Simulation summary

FeCo2Ga4 in I4/mmm, +1.2% (001) biaxial strain by GGA-PBEsol => largest spin moment on one atom 0.000 μB, energy relative to the unstrained cell 2.332 meV/atom, mean in-plane stress, positive in tension 2.601 GPa, spin polarisation near the Fermi level -6.15 %
TlAgMnSnI6 in R3 by WC => largest spin moment on one atom 4.442 μB
C36H22Br3N10 in P-1, at 0.5 GPa by LDA => largest spin moment on one atom 0.008 μB
TiMn2Te6 in C2/m, [010], [001] shear strain component = +1.5% by HSE06 => largest spin moment on one atom 3.823 μB
beta-O in R-3m by LDA+SOC => largest spin moment on one atom 0.800 μB, largest orbital moment on one atom, in size 0.000 μB
RaMnTeO6 in P312, pressurized to 6 GPa by HSE06 => largest spin moment on one atom 2.917 μB
RuPtAgAl in F-43m by r²SCAN+SOC => largest spin moment on one atom 0.816 μB, largest orbital moment on one atom, in size 0.098 μB
Ni3As2O8 in P-1 by r²SCAN (remark: doubtful: the run may have ended in a false, metastable or unconverged electronic or spin state) => largest spin moment on one atom 1.690 μB
Sc4CoCu3 in P4/mmm, -1.2% (001) biaxial strain by r²SCAN (remark: doubtful) => largest spin moment on one atom 1.282 μB, energy relative to the unstrained cell 2.151 meV/atom
HoKSe2 in R-3m by GGA-PBEsol => largest spin moment on one atom 3.789 μB
CsCrTe2 in R3m by PBEsol+SOC => largest spin moment on one atom 3.080 μB, largest orbital moment on one atom, in size 0.036 μB
NaMnAsO4 in I-4, collinear up-up-down state by GGA-PBEsol => largest spin moment on one atom 4.321 μB, energy relative to the parallel start -6.412 meV per Mn atom
Mn2GeBr6 in P-31m, ordered, space group P-31m, 67% unlike pairs by r²SCAN => largest spin moment on one atom 4.409 μB
Cd3MnTe4 in R3m, FM by TASK => largest spin moment on one atom 4.566 μB
PuO in R-3m by rVV10+U => largest spin moment on one atom 4.442 μB
SrCrF6 in R-3m by GGA-PBEsol => largest spin moment on one atom 1.603 μB
Ba2MnAl2O6 in R-3m by GGA-PBEsol => largest spin moment on one atom 4.319 μB
MnPb4 in Fmmm by GGA-PBEsol (remark: not the ground state) => largest spin moment on one atom 3.377 μB
NiO in R-3m, +1.5% uniaxial strain along [1-100] by r²SCAN => largest spin moment on one atom 1.559 μB, energy relative to the unstrained cell 1.424 meV/atom, uniaxial stress, positive in tension 3.648 GPa [experiment: unstrained NiO (NaCl type, rhombohedrally distorted, R-3m): ordered moment = 1.8 μB (for Ni)]
Ba4CuO5 in I4/m, lattice parameters set to Ca4CuO5 values by HSE06 => largest spin moment on one atom 0.691 μB
GdSCl in P4/nmm by HSE06 => largest spin moment on one atom 6.866 μB
C14H10Br4FeS9 in P-1, at 4 GPa by LDA => largest spin moment on one atom 3.482 μB
PbMn4Se2Te3 in I-4m2 by HSE06 => largest spin moment on one atom 4.553 μB
AgCrP2S6 (silver chromium thiophosphate) in P2/c, uniaxial strain ε = -1.2% along [001] by HSE12s (remark: not the ground state) => largest spin moment on one atom 3.112 μB